DFT results

r²SCAN on r²SCAN+rVV10 geometries run on adsorbate-free Co(0001), surface Co atom (bonded to 9 Co, and to Al of the adsorbate; level with the adsorbate-free surface's top heavy atom) beside intact adsorbed AlMe2Cl, at a coverage of 1.19/nm² (remark: partly dissociated, with a bond stretched by over 18%; at best metastable, as a reacted form is lower) finished: Bader atomic charge q(Co) in the electronic ground state = -0.28 e, Bader charge on core-ionised Co, counting the hole's positive charge = -0.30 e, m_spin at the Co site (ground state) = 1.73 μ_B, μ_spin(Co) with the core hole = 0.43 μ_B